{"formula": "tetragonal DyGaH4F2", "sg": "I4/mmm, no. 139", "xc": "EV93", "magnetic moment [μ_B/atom]": 0.61}
{"formula": "tetragonal NpAu2Si2", "sg": "I4/mmm, no. 139", "xc": "LDA", "magnetic moment [μ_B/atom]": 0.79}
{"formula": "tetragonal Rb2AgHoF6", "sg": "I4/m, no. 87", "xc": "HSE", "magnetic moment [μ_B/atom]": 0.40}
{"formula": "tetragonal CrZn3", "sg": "I4/mmm, no. 139", "xc": "HSE", "magnetic moment [μ_B/atom]": 0.98}